{"formula": "AlN", "sg": "#225", "case": "As replacing N, substituted fraction x = 1/27", "xc": "DFT-PBEsol", "ΔE_sub [eV]": 8.41}
{"formula": "monoclinic CaGe₂O₅", "case": "Si replacing Ge (6-fold site), substituted fraction x = 1/8", "xc": "DFT-PBEsol", "ΔE_sub [eV]": -2.85}
{"formula": "Zr₆PtPd", "sg": "#200", "case": "Na replacing Zr, substituted fraction x = 1/24", "xc": "DFT-r2SCAN", "ΔE_sub [eV]": 2.27}
{"formula": "L12 PdCu₃", "case": "Cr replacing Pd, substituted fraction x = 1/8", "xc": "MACE-MPA-0 (machine-learned potential)", "ΔE_sub [eV]": 1.37}
{"formula": "Ti₄VGe₃", "sg": "#15", "case": "Mo replacing vanadium, substituted fraction x = 1/4", "xc": "PET-OMat-S (machine-learned potential)", "ΔE_sub [eV]": 0.08}
{"formula": "Y₂V₂O₇", "sg": "#227", "case": "Mo replacing Y, substituted fraction x = 1/8", "xc": "DFT-PBEsol", "ΔE_sub [eV]": 6.48}
{"formula": "Mg₂Rh", "sg": "#140", "case": "Cd replacing Mg, substituted fraction x = 1/16", "xc": "PET-MAD-S 1.6 (machine-learned potential)", "ΔE_sub [eV]": 0.30}
{"formula": "bridgmanite (MgSiO₃)", "sg": "#62", "case": "Se replacing O (4-fold site), substituted fraction x = 1/24", "xc": "DFT-PBEsol", "ΔE_sub [eV]": 8.18}